DFT-r2SCAN predicts that a Zn atom (bonded to 4 O at 1.94 to 2.27 Å) in In-Zn-O in the amorphous phase (In:Zn at. ratio 1:2) (defect-free, quenched sample 3) (remark: such values missed their lab check; a learned potential made the glass) has a ⁶⁷Zn NQCC (C_Q) of 34.6 MHz and an EFG asymmetry parameter η of 0.22. HSE06 on r2SCAN geometries predicts that a Zn atom (bonded to 4 O at 1.94 to 2.08 Å) in amorphous In-Ga-Zn oxide (In:Ga:Zn = 2:1:3) (defect-free, quenched sample 3) (remark: such values missed their lab check; a learned potential made the glass) has a ⁶⁷Zn NQCC (C_Q) of 19.5 MHz. DFT-r2SCAN gives a Zn atom (bonded to 4 O at 1.90 to 2.06 Å) in amorphous Ga-Zn oxide (Ga:Zn = 1:5) (defect-free, quenched sample 7) (remark: such values missed their lab check; a learned potential made the glass) a ⁶⁷Zn NQCC (C_Q) of -12.2 MHz and an EFG asymmetry parameter η of 0.70. DFT-r2SCAN predicts that a Zn atom (bonded to 3 O at 1.88 to 1.95 Å) in Ga-Zn-O in the amorphous phase (Ga:Zn at. ratio 1:2) (defect-free, quenched sample 4) (remark: such values missed their lab check; a learned potential made the glass) has a ⁶⁷Zn NQCC (C_Q) of 52.3 MHz and an EFG asymmetry parameter η of 0.31. HSE06 on r2SCAN geometries predicts that a Zn atom (bonded to 4 O; 2.87 Å from the defect) at interstitial H (charge +1; as a hydroxyl; nearest metals Zn at 2.2 Å, Zn at 2.5 Å, In at 2.7 Å, In at 2.8 Å and Zn at 2.8 Å) in In-Zn-O in the amorphous phase (In:Zn at. ratio 1:3) (remark: such values missed their lab check; a learned potential made the glass) has a ⁶⁷Zn NQCC (C_Q) of -18.7 MHz. HSE06 on r2SCAN geometries gives a Zn atom (with a share of the trapped electrons; neighbours O at 1.98, 2.08 and 2.16 Å; nearest metal Zn at 2.58 Å; 1.58 Å from the defect) at an O vacancy with one H 2.2 Å away (charge -1; as H on metal; the missing O was bonded to 4 Zn; the metals nearest to the vacant site are Zn at 1.6 Å, Zn at 1.6 Å, Zn at 1.9 Å, Zn at 2.3 Å and Zn at 3.4 Å) in In-Zn-O in the amorphous phase (In:Zn at. ratio 1:5) (remark: such values missed their lab check; a learned potential made the glass; it may ionize in a larger cell; metals trap two of the electrons, and in HSE06 such forms are almost never as stable as charge +1) a ⁶⁷Zn NQCC (C_Q) of -18.7 MHz and an EFG asymmetry parameter η of 0.45. LAK on r2SCAN geometries predicts that a Zn atom (bonded to 4 O; 2.61 Å from the defect) at an O vacancy with one H 2.9 Å away (charge -1; as H on metal; the missing O was bonded to 1 Ga and 2 Zn; the metals nearest to the vacant site are Ga at 1.5 Å, Zn at 1.7 Å, Zn at 1.8 Å, Zn at 2.7 Å and Ga at 3.3 Å) in amorphous oxide with a metal composition of In:Ga:Zn = 1:3:6 (remark: such values missed their lab check; a learned potential made the glass; metals trap two of the electrons, and in HSE06 such forms are almost never as stable as charge +1) has a ⁶⁷Zn NQCC (C_Q) of 28.7 MHz. DFT-r2SCAN predicts that a Zn atom (with a share of the trapped electrons; neighbours O at 1.92, 2.22 and 2.30 Å; nearest metal Zn at 2.39 Å; 1.66 Å from the defect) at an O vacancy holding one H (charge -1; as H on metal; the missing O was bonded to 1 Ga and 3 Zn; nearest metals Zn at 1.7 Å, Ga at 1.7 Å, Zn at 1.8 Å, Zn at 2.1 Å and Zn at 3.7 Å) in Ga-Zn-O in the amorphous phase (Ga:Zn at. ratio 1:1) (remark: such values missed their lab check; a learned potential made the glass; it may ionize in a larger cell; metals trap two of the electrons) has a ⁶⁷Zn NQCC (C_Q) of -33.8 MHz and an EFG asymmetry parameter η of 0.28.